First-principles data

SrTiSiO5 in #15 by r2SCAN meta-GGA → calculated smallest direct band-gap energy E_g,dir 3.41 eV
LiCoS2 in P-3m1 by HSE06 hybrid DFT → calculated smallest direct band-gap energy E_g,dir 2.52 eV
Cs3Au3P2 (cesium gold phosphide) in #166 by HSE06 hybrid DFT → calculated smallest direct band-gap energy E_g,dir 1.86 eV
LiMnVF6 (lithium manganese vanadium fluoride) in #149 by DFT (PBE) → calculated smallest direct band-gap energy E_g,dir 0.34 eV
Pb2GaCl7 in Pmn21 by HSE06 hybrid DFT → calculated smallest direct band-gap energy E_g,dir 4.89 eV
lutetium oxyhydroxide in #11 by HSE06 hybrid DFT → calculated smallest direct band-gap energy E_g,dir 5.63 eV
KZnAs (potassium zinc arsenide) in #187 by HSE06 hybrid DFT → calculated smallest direct band-gap energy E_g,dir 1.08 eV, theoretical density 3.68 g/cm^3, E_compound − E_competing phases 10 meV atom⁻¹
Ba2Be2HfO6 (barium beryllium hafnium oxide) in #166 by HSE06 hybrid DFT → calculated smallest direct band-gap energy E_g,dir 6.33 eV, theoretical density 6.41 g/cm^3